Calculations on Zn4SbTe2Br (I-4) with r2SCAN+rVV10 yield a computed energy band gap of 1.53 eV.
With r2SCAN+rVV10, we obtain for In3AsSe3 (R3m) a computed energy band gap of 1.05 eV.